DFT results

monoclinic Ca₂ZnNSb (P2₁/m)
functional: PBEsol
remark: doubtful: the gap is so narrow that the bands may be crossed or inverted
calculated smallest direct gap: 0.676 eV

InBN2 (C2/m)
functional: HSE06@PBE
calculated smallest direct gap: 1.254 eV

tetragonal Ba₃ZnAs₂O (P4/mmm), at 0.5 GPa
functional: PBE0
calculated smallest direct gap: 1.815 eV
median of the optical transition energies: 5.707 eV

C6H8Cl2N2Ni (P2/c)
functional: PBEsol
calculated smallest direct gap: 0.674 eV

monoclinic Cu₄Cd₂Ge₂SeSTe₆ (Cm), (001)-plane biaxial strain: -1.5%
functional: HSE06
calculated smallest direct gap: 0.810 eV
elastic strain energy: 5.087 meV/atom
mean in-plane stress (negative in compression): -1.894 GPa

tetragonal Nb₉AsO₂₅ (P4/n), ε_[110] = -3%, uniaxial
functional: HSE06
calculated smallest direct gap: 3.892 eV
hole effective mass (harmonic mean over directions): 3.770 m0
elastic strain energy: 8.787 meV/atom
uniaxial normal stress (compression negative): -6.941 GPa

KAlTe2 (P42/m)
functional: WC
calculated smallest direct gap: 2.479 eV

orthorhombic Al₄Se₄TeS (Pmm2), (100)-plane biaxial strain: -3%
functional: PBEsol
calculated smallest direct gap: 2.045 eV

monoclinic C₆H₆BrNO (P2₁)
functional: rVV10
calculated smallest direct gap: 3.583 eV

Pb2SnS3 (Immm), started as Immm
functional: HISS
calculated smallest direct gap: 0.527 eV

rhombohedral rubidium niobate (R3m), keeping the KNbO₃ lattice
functional: HSE06
calculated smallest direct gap: 4.677 eV
polycrystalline shear modulus in the Voigt-Reuss-Hill approximation: 45.45 GPa
isotropic Young's modulus in the Voigt–Reuss–Hill (VRH) scheme: 122.7 GPa
elastic stiffness constant C11: 260.9 GPa
elastic stiffness constant C12: 95.11 GPa
elastic stiffness constant C13: 63.95 GPa

monoclinic magnesium cadmium zinc telluride Mg₂CdZnTe₄ (Pm)
functional: HSE06
calculated smallest direct gap: 2.151 eV
hole effective mass (harmonic mean over directions): 0.339 m0